amorphous InGaZnO4 of low density (5.53 g/cm³), O atom (bonded to 1 In and 2 Ga at 1.80 to 2.08 Å), defect-free, quenched sample 7 | r²SCAN with semicore states (remark: such values missed their lab check; a learned potential made the glass) | ¹⁷O C_Q: 5.38 MHz
anatase (TiO2), Ge on the Ti site | DD-RSH-CAM | minimum stable charge state: 0.00 e
Heusler AlScCu2, r2SCAN structure | PBEsol | ρ₀λ product (constant mean free path approximation): 12.2 ×10⁻¹⁶ Ω m²
tetragonal TiAl3 (space group I4/mmm), Mg on the Al site, the 2b Al site, D022 structure | LAK + defect scattering theory (remark: not checked against measurements) | average residual resistivity per at.% over crystal directions, dilute limit: 2.56 μΩ cm per at.%
Rh, Rh-vacancy-assisted migration of Rh-site Ge, path: the lowest for long-range travel | RPBE (remark: the same calculation in PBEsol missed its lab check) | migration volume (positive if pressure raises the barrier): 2.7 Å3 | rate of change of the diffusion barrier with equibiaxial tensile strain in the (111) plane, lowest value over orientations: -80 meV/% | rate of change of the diffusion barrier with equibiaxial tensile strain in the (111) plane, highest value over orientations: -21 meV/% | lowest (signed) strain coefficient of the migration energy among orientations, under uniaxial tension along [100]: -89 meV/% | max. dE_m/dε over orientations (uniaxial stress ∥ [100], tensile ε > 0): 20 meV/%
AlN, Ta diffusing interstitially, path: the lowest for long-range travel within one plane, charge +2 | PBEsol (remark: not checked against measurements) | migration energy: 1.55 eV | migration volume (positive if pressure raises the barrier): -0.4 Å3
Ir (space group Fm-3m), free-standing 1.09 nm thick (110) film, 8 atomic layers, with 9.5 F atoms/nm² adsorbed in an ordered layer on the top face | r2SCAN (remark: not checked against measurements; magnetic here, unlike the bulk, perhaps spuriously) | adsorption energy per F atom relative to ½ F2 (negative = bound, no ZPE): -2.95 eV
I + Hf system (two neutral atoms in free space), lowest electronic state found, spin-unrestricted | scalar-relativistic r²SCAN | net number of unpaired spins at a separation of 0.5 Å: 1 | net number of unpaired spins at a separation of 0.6 Å: 1 | net number of unpaired spins at a separation of 0.7 Å: 1 | net number of unpaired spins at a separation of 0.8 Å: 1 | net number of unpaired spins at a separation of 0.9 Å: 1 | net number of unpaired spins at a separation of 1 Å: 1
TS(RhCl(CO)2 + HI → RhHClI(CO)2, gas-phase oxidative addition), singlet path | ωB97X-D3(BJ) | I-H distance (breaking bond): 1.66 Å | bond order (Mayer) of the I–H bond undergoing cleavage: 0.83 | Rh···I separation in the nascent bond: 2.71 Å | Mayer bond order between the bond-forming Rh and I atoms: 0.50 | Rh···H separation in the nascent bond: 2.13 Å | Mayer bond order between the bond-forming Rh and H atoms: 0.14
Si, substitutional B next to the Fe interstitial, in its lowest form at each charge | r2SCAN | relaxation volume of the defect with charge 0: -13.7 Å3 | formation energy sensitivity to equibiaxial tensile strain in the (001) plane for the defect with charge 0, ∂E_form/∂ε: 105 meV/% | dE_f/dε for uniaxial stress ∥ [110] (ε > 0 in tension, q = 0, min. over orientations): 41 meV/% | highest slope of formation energy vs. tensile strain among defect orientations, uniaxial stress along [110], charge 0: 57 meV/%
pseudomorphic Pd on Rh(110) | RPBE (remark: the same calculation in r2SCAN+rVV10 missed its lab check on wetting) | first-layer binding energy per atom with respect to isolated gas-phase atoms (positive if bound): 3.45 eV | subsurface burial energy of the first monolayer, per atom (negative if burial is favored): 0.60 eV
interstitial H near the interface of SiO2 on Si(001) under 1.5% biaxial tension, 8.2 Å into the Si from interface 1, bonded to 2 Si at charge +1, bonded to 1 Si at charge -1 | HSE06 (remark: one site in one model) | net spin magnetic moment in charge state -1: 0.00 μ_B | H–Si bond length, the shortest bond of the H atom, in charge state -1: 1.676 Å | IAO charge of the H atom, charge state -1: -0.23 e
monoclinic HfO2, P on the O site, on the O site with 3 Hf neighbours at a mean 2.08 Å, net spin 1 μB at charge 0 and 0 μB at charge -1 | DD-r²SCAN (remark: one charge is never the lowest (negative U); the host also self-traps holes; such barriers missed their lab check, and real ones can be far lower) | Marcus activation energy for hole capture by the defect in charge state -1: 1.98 eV
surface reaction C2H5* → CH3CH* + H* on the Ni-terminated δ-Ni2Si(100) surface (axes b < a < c) | rev-vdW-DF2 | breaking C-H bond distance at the TS: 1.99 Å | magnitude of the imaginary frequency at the transition state in the rigid-slab approximation: 330 cm-1 | net Bader charge of the adsorbate at the transition state: -0.77 e | ZPE(TS) − ZPE(reactant state): -0.13 eV
first saddle point along the reaction coordinate for Si–Ge cleavage by HF2⁻ in water (SiGe modeled as a SiH(SiH3)2-GeH3 cluster), 3 further explicit waters, etchant at 1 mol/L, associative path; at this point: Si-F forms | ωB97M-V/SMD//B3LYP-D4 | Si(central)–Ge(leaving) Wiberg index: 0.81 | partial charge on the central Si from IAO population analysis: 0.31 e | IAO charge q(Ge) of the leaving atom: 0.04 e | forming-bond Si–F Wiberg index: 0.21
CH3CH2CH2 adsorbed on the Mo(110) surface | rev-vdW-DF2 | nearest surface Mo distance from adsorbate C: 2.25 Å | nearest surface Mo distance from adsorbate H: 2.02 Å | C–C bond length in the adsorbate: 1.52 Å | d(C–H) in the adsorbate: 1.17 Å
sinoite (Si2N2O), N-on-O antisite defect, charge 0, spin 1/2, about Cs symmetry, nucleus: Si with 4 N at 1.70 to 1.72 Å, 1.7 Å from the atom with the most spin, mean of 2 alike | HSE06 (remark: the isotropic part lacks core polarization) | isotropic HFCC of ²⁹Si: 32.7 MHz | axial spin-dipolar term b of the ²⁹Si A-tensor (A∥ = a_iso + 2b): -0.94 MHz
clean W(110) surface, reaction [C4H3N]H* + Hf(NMe2)4 → [C4H3N]Hf(NMe2)3* + HNMe2 (Hf(NMe2)4 = tetrakis(dimethylamido)hafnium) at a full inhibitor layer of pyrrole (bound by pyrrole → C4H4N* + ½ H2; 4.7 per nm²), less one molecule per cell,, 1.48 nm² cell | rev-vdW-DF2//r²SCAN+rVV10 (remark: not checked against measurements) | apparent barrier (transition state vs. separated reactants): -0.66 eV | reaction barrier from the adsorbed state: 0.30 eV | reaction energy before product desorption, relative to the separated reactants: -0.97 eV | reaction energy from the separated reactants to the separated products: -0.85 eV
O at an interstitial site in amorphous In-Ga oxide (In:Ga = 1:2 at. ratio), at a site where it rests at charge 0 as a peroxide ion, with O bonded to Ga at 1.95 Å, In at 2.25 Å, and O bonded to Ga at 1.97 Å, In at 2.30 Å, Fermi level at the conduction band minimum, against ½O2 | HISS (remark: a learned potential made the glass; not checked against measurements, and a related check on crystals missed; one site in one model; includes a lasting rearrangement of the glass) | defect formation energy E^f[X^q] for q = -2: -2.33 eV
wurtzite AlN with Zn on 8.33% of the cation sites and Hf on 8.33% of the cation sites, (0001) film at 0% biaxial strain, one quasi-random Al40Zn4Hf4N48 cell | r2SCAN (remark: the same calculation in r2SCAN+rVV10 missed its lab check) | high-frequency relative permittivity ε_∞ perpendicular to c: 4.59 | electronic dielectric constant along [0001]: 4.87
aqueous species MoCl5(H2O)⁻, octahedral, triplet | ωB97M-V/SMD//B3LYP-D4 with no outer waters | HOMO level: -8.980 eV | LUMO energy (may be a diffuse state): -2.028 eV | solvation free energy (continuum model): -226.5 kJ/mol | magnitude of the dipole moment with the center of mass as origin: 8.67 D
ClNO → NO + Cl (gas phase) | B2GP-PLYP-D3(BJ)//ωB97X-D3(BJ) (remark: not checked against measurements) | bond strength (BDE, 0 K): 1.47 eV
aqueous oxidation of the Si-Si bond of Si(SiH3)2(OH)-SiH3 (a cluster model of silicon) by peracetic acid with HF, 3 further explicit waters, etchant at 1 mol/L, its parts already together, multistep oxidation | PBE0-D3(BJ)/SMD//B3LYP-D4 (remark: this method missed its lab check) | Gibbs free energy of association of the separated reactants into the reactant complex at 25 °C: 17.4 kJ/mol | first transition-state free energy with respect to infinitely separated reactants (silicon–oxygen bond formation and hydrogen transfer, 25 °C): 84.1 kJ/mol | relative Gibbs energy of the intermediate adduct (25 °C, separated reactants taken as zero): 72.8 kJ/mol | free energy of the second transition state (formation of the Si-O bond with cleavage of the Si-Si and O-O bonds) with respect to the isolated reactants at 25 °C: 75.8 kJ/mol | G_rel of the product complex (25 °C, reference: infinitely separated reactants): -481.0 kJ/mol
SiHF2 adsorbed on the Ru(0001) surface | optB88-vdW//rev-vdW-DF2 (remark: the same calculation in rev-vdW-DF2 missed its lab check) | ΔE_f (vs. HF(g), SiH4(g), H2(g)): -4.40 eV